Computed values

Q: What does SevenNet-0 (machine-learned potential) give for orthorhombic MnCoB in Ima2 (remark: doubtful: the cell and its end members may not have kept one structure)?
A: The energy of mixing from Mn2B and Co2B in the I4/mcm structure is 18.09 meV/atom.